formula & space group & case & functional & remark & result & experiment \\
\hline
Li₂Mg₃As₂S & P4/mmm & - & PBE & - & electronic density of states near the Fermi level (within about 0.2 eV) 0.188 states/eV per atom & - \\
Al₃N₂P & P3m1 & - & PBE & - & electronic density of states near the Fermi level (within about 0.2 eV) 0.112 states/eV per atom; G_VRH 60.73 GPa; Hill Young's modulus EH 156.7 GPa; stiffness matrix element C11 198.1 GPa; stiffness matrix element C12 62.09 GPa; stiffness matrix element C13 80.88 GPa & - \\
IrAsI & - & ultrathin sheet & LDA & - & electronic density of states near the Fermi level (within about 0.2 eV) 0.822 states/eV per atom & - \\
tungsten digermanide & I4/mmm & at 3 GPa & WC+SOC & - & electronic density of states near the Fermi level (within about 0.2 eV) 0.278 states/eV per atom; mean Fermi speed 4.550 10⁵ m/s & - \\
Fe2SbTe & P-6m2 & -0.8% uniaxial strain along [0001] & PBEsol & - & electronic density of states near the Fermi level (within about 0.2 eV) 0.767 states/eV per atom; mean Fermi speed 3.500 10⁵ m/s; DOS spin polarization near EF -17.88 %; largest local magnetic moment (spin contribution) 1.247 Bohr magnetons; energy relative to the unstrained structure 0.634 meV atom⁻¹; σ (uniaxial, tension positive) -1.626 GPa & - \\
ZnPb₂ & I4/mcm & on the lattice of ZnIn2 & PBE & - & electronic density of states near the Fermi level (within about 0.2 eV) 0.406 states/eV per atom & - \\
AgCuCoSn & Pmm2 & +3% shear strain between [010] and [100] & PBEsol & - & electronic density of states near the Fermi level (within about 0.2 eV) 0.476 states/eV per atom; energy relative to the unstrained structure 2.586 meV atom⁻¹; shearing stress 1.822 GPa & - \\
Gd₂SeP & R-3m & - & PBE & doubtful & electronic density of states near the Fermi level (within about 0.2 eV) 0.524 states/eV per atom & - \\
ThSbTe & P4/nmm & - & AM05 & - & electronic density of states near the Fermi level (within about 0.2 eV) 0.493 states/eV per atom & - \\
Zr₂WHfSi₄ & Pm & - & PBEsol & - & electronic density of states near the Fermi level (within about 0.2 eV) 0.489 states/eV per atom & - \\
Bi₂TiAlO₆ & P4/mmm & - & r2SCAN & - & electronic density of states near the Fermi level (within about 0.2 eV) 0.296 states/eV per atom & - \\
Cd₃MnAs₂I₂ & P3m1 & +2% uniaxial strain along [1-100] & PBE & doubtful & electronic density of states near the Fermi level (within about 0.2 eV) 0.102 states/eV per atom; DOS spin polarization near EF -42.88 % & - \\
HfTaO₄ & P-4m2 & - & PBE & - & electronic density of states near the Fermi level (within about 0.2 eV) 0.686 states/eV per atom & - \\
TaNbAsP & Imm2 & - & PW91 & doubtful: the k-mesh, or the interpolation on it, may be too coarse & electronic density of states near the Fermi level (within about 0.2 eV) 0.151 states/eV per atom; mean Fermi speed 3.363 10⁵ m/s & - \\
PbSiSe₃ & R3m & +0.8% biaxial strain in the (0001) plane & LDA & - & electronic density of states near the Fermi level (within about 0.2 eV) 0.273 states/eV per atom & - \\
Au3In4Sn2 & P-3m1 & +2.25% uniaxial strain along [0001], other dimensions held & PBE & - & electronic density of states near the Fermi level (within about 0.2 eV) 0.385 states/eV per atom & - \\
LuTiGe & P4/nmm & - & PBE & - & electronic density of states near the Fermi level (within about 0.2 eV) 0.848 states/eV per atom & - \\
MoReSe₃Te & P3m1 & - & LDA (VWN) & - & electronic density of states near the Fermi level (within about 0.2 eV) 0.578 states/eV per atom; largest local magnetic moment (spin contribution) 0.000 Bohr magnetons & - \\
SnReS4 & P-6m2 & - & PBE+D3(BJ) & - & electronic density of states near the Fermi level (within about 0.2 eV) 0.379 states/eV per atom & - \\
TaWCrC & P-3m1 & +2.4% uniaxial strain along [0001] & PBEsol & - & electronic density of states near the Fermi level (within about 0.2 eV) 0.855 states/eV per atom & - \\
NiInSi & I4mm & - & r2SCAN & - & electronic density of states near the Fermi level (within about 0.2 eV) 0.508 states/eV per atom; mean Fermi speed 8.060 10⁵ m/s & - \\
ZrCr₃N₄ & Cmmm & - & revPBE & doubtful & electronic density of states near the Fermi level (within about 0.2 eV) 0.296 states/eV per atom; DOS spin polarization near EF 19.66 % & - \\
Hf₃Zr₂N₅ & Immm & -2% biaxial strain in the (100) plane & PBE & - & electronic density of states near the Fermi level (within about 0.2 eV) 0.290 states/eV per atom; energy relative to the unstrained structure 15.89 meV atom⁻¹; mean biaxial stress (tension positive) -11.12 GPa & - \\
EuRu₂GaAs & I4mm & - & PBE & doubtful & electronic density of states near the Fermi level (within about 0.2 eV) 1.191 states/eV per atom; DOS spin polarization near EF 54.34 % & - \\
CrMnP₂ & P-3m1 & on the lattice of CrMnAs2 & AM05 & - & electronic density of states near the Fermi level (within about 0.2 eV) 0.682 states/eV per atom; mean Fermi speed 3.379 10⁵ m/s; DOS spin polarization near EF 11.44 %; largest local magnetic moment (spin contribution) 2.974 Bohr magnetons & - \\
PdSn₄ & Ccce & -1.5% uniaxial strain along [001], other dimensions held & PBEsol & - & electronic density of states near the Fermi level (within about 0.2 eV) 0.351 states/eV per atom; energy relative to the unstrained structure 2.069 meV atom⁻¹; σ (uniaxial, tension positive) -1.748 GPa & - \\
PtPdSi₂ & P2₁/m & +2.25% shear strain between [010] and [001] & MS2 & - & electronic density of states near the Fermi level (within about 0.2 eV) 0.245 states/eV per atom & - \\
FeS & P63/mmc & - & PBE+D2 & - & electronic density of states near the Fermi level (within about 0.2 eV) 0.995 states/eV per atom; mean Fermi speed 2.679 10⁵ m/s & - \\
V₆GeSi & Pm-3 & - & PBE & - & electronic density of states near the Fermi level (within about 0.2 eV) 1.401 states/eV per atom & - \\
Si₄CSn₃ & Pm & - & LDA & doubtful: the k-mesh, or the interpolation on it, may be too coarse & electronic density of states near the Fermi level (within about 0.2 eV) 0.211 states/eV per atom & - \\
MnZn & Pm-3m & - & LDA & - & electronic density of states near the Fermi level (within about 0.2 eV) 0.625 states/eV per atom; mean Fermi speed 2.705 10⁵ m/s; DOS spin polarization near EF -65.76 %; largest local magnetic moment (spin contribution) 2.670 Bohr magnetons & Mn0.50Zn0.50 (alloy, β1, CsCl type, Pm-3m): ordered moment = 3.4 μB (for Mn, canted, total Mn moment, neutron diffraction) \\
Pt3Te2 & - & sheet, -2% biaxial strain in its plane & PBE & doubtful & electronic density of states near the Fermi level (within about 0.2 eV) 0.343 states/eV per atom; energy relative to the unstrained structure 13.46 meV atom⁻¹ & - \\